Computed values

Within revTPSS, LaBiFe2O6 (space group R3) (spins ferromagnetic) is found to have a magnetic moment per atom of 0.84 μB/atom. Within DFT-PBE, TaNb6C7 (space group R-3m) is found to have a mass density of 8.658 g cm⁻³, a ⟨d_NN⟩ of 2.238 angstrom, a lattice parameter a of 3.170 angstrom, a lattice parameter c of 54.38 angstrom and an average distance from the C site to its 6 nearest neighbors of 2.242 angstrom.